Simulation summary

## arsenic triselenide in C2/m, monoclinic, sheet, 1 layer thick
HSE06@PBE results
conduction band minimum below the vacuum level: 4.14 eV

## thallium hexachlorostannate in Fm3̄m, cubic, (111) surface, 11.9 Å thick
HSE06@PBE results
calculated direct gap Eg,dir: 3.917 eV

## CdHgZnSe₃ in P3m1, trigonal, (112̄0) surface, 10.5 Å thick
PW91 results
ionisation energy: 5.56 eV

## AgCuAl₂O₄ in P6̄m2, hexagonal, neutral Ag monovacancy (V_Ag), 32 atoms per supercell, pure elements as reference
r2SCAN meta-GGA results
remark: doubtful: it includes the strain energy of another functional's geometry
formation enthalpy: 1.08 eV

## delta-tungsten mononitride, Mn at the W position (Mn_W), 1 out of 18
HSE03 results
net spin magnetization integrated over the cell: 3.805 μB
largest atomic spin magnetic moment: 3.891 μB

## Te2Se7 in P1, neutral Se vacancy (site 5 of 7), 36-atom cell
DFT (PBEsol) results
average outward movement of the atoms coordinating the defect site: -0.052 Å
largest host-atom relaxation distance: 0.201 Å

## zirconium monogermanide in P6₃/mmc, hexagonal
DFT (PBE) results
mean density of states in a window of roughly ±0.2 eV centred on EF: 0.352 states/eV per atom
mean magnitude of the group velocity on the Fermi surface: 4.486 10⁵ m/s

## GaBSb₂ in P3m1, trigonal
r2SCAN meta-GGA results
mean density of states in a window of roughly ±0.4 eV centred on EF: 0.079 states/eV per atom